Simulation summary

Compound & System & Functional & Remark & Bond length C-H [Å] & Shortest bond length C-C [Å] & Longest bond length C-C [Å] & Bond length C-Ru [Å] & Height above the adsorbate-free surface's top heavy atom [Å] \\
\hline
OH-terminated amorphous SiO2 (4.1 OH nm⁻²) & C atom (in a molecule with no bond to the surface; bonded to H, 2 C and Ru; one of 5 alike) of intact adsorbed RuCpEt(CO)2, 0.69 nm⁻² coverage & r2SCAN+rVV10 & one small patch, and a learned potential made the glass; the surface is metastable, as it has a lower form & 1.08 & 1.42 & 1.43 & 2.28 & 2.0 \\